We ran SevenNet-l3i5 (machine-learned potential) on the scandium aluminum oxide ScAlO3 [R-3c] and found that its formation energy from the elements is -3.17 eV per atom.